{"formula": "PdCoSi2", "sg": "No. 26", "case": "in the unit cell of PtPdSi2", "xc": "DFT (PBEsol)", "D(E) averaged from about 0.2 eV below to about 0.2 eV above EF [states/eV per atom]": 0.340}
{"formula": "TiFePd2", "sg": "I4/mmm", "xc": "r2SCAN-L", "V/N [Å3/atom]": 14.5}
{"formula": "Hf8Ru3Pd", "sg": "P4/mmm", "xc": "DFT (r2SCAN)", "V/N [Å3/atom]": 18.6}
{"formula": "AlTlRb2Cl6", "sg": "No. 123", "xc": "DFT (r2SCAN)", "D(E) averaged from about 0.2 eV below to about 0.2 eV above EF [states/eV per atom]": 0.071}
{"formula": "Mg4SSe2Te", "sg": "C222", "case": "+0.8% uniaxial strain along [001]", "xc": "HSE12s", "calculated direct gap Eg,dir [eV]": 3.294}
{"formula": "ordered Ta0.5Nb0.5Fe2", "sg": "No. 164", "xc": "MACE-MPA-0 (machine-learned potential)", "C44 [GPa]": 40.77, "Voigt-Reuss-Hill Poisson ratio ν_VRH": 0.363, "vL (polycrystal) [km s⁻¹]": 4.742, "polycrystalline transverse sound velocity [km s⁻¹]": 2.199, "θD^el [K]": 311.4}
{"formula": "Mo2WSe6", "sg": "No. 187", "xc": "hybrid DFT (HSE06)", "calculated band gap Eg [eV]": 1.50}
{"formula": "AlVZnO4", "sg": "No. 74", "case": "ferromagnetic order", "xc": "BEEF-vdW", "remark": "doubtful: it includes the strain energy of another functional's geometry", "enthalpy of formation [eV/atom]": -2.36}